Computed values

## Ca2 Co1 La1 Sr1 (space group P4/mmm, no. 123)
DFT (r2SCAN) results
number of interstitial electrons per formula unit: 0.24

## Ni1 P1 Rb1 (space group P21/m, no. 11)
r²SCAN+rVV10 results
magnetization M: 0.0 Bohr magnetons per atom

## Ag4 Au2 Ga1 (space group Cmmm, no. 65), 197Au Mössbauer spectrum
DFT (r2SCAN) results
quadrupole splitting ΔE_Q of Au: -0.40 mm/s
principal EFG component V_zz at the Au site: -3.66 ×10²¹ V/m²
EFG asymmetry parameter η at the Au site: 0.34

## Br4 I3 K8 (space group C2/m, no. 12)
hybrid DFT (HSE06) results
calculated bandgap: 0.6 eV

## Au1 Br4 Na1 (space group P21/c, no. 14)
r²SCAN+rVV10 results
principal EFG component V_zz at the Au site: -0.75 ×10²¹ V/m²
EFG asymmetry parameter η at the Au site: 0.85

## Al1 Cu1 S1 Se1 (space group Cc, no. 9)
GW (G₀W₀@r²SCAN) results
calculated bandgap: 2.9 eV

## Al2 Au2 La1 Zn1 (space group P-3m1, no. 164)
DFT (r2SCAN) results
principal EFG component V_zz at the Au site: 8.21 ×10²¹ V/m²
EFG asymmetry parameter η at the Au site: 0.00

## 2D heterostructure Bi2Te2Se/GaS
r²SCAN+rVV10 results
interface dipole: 0.032 eV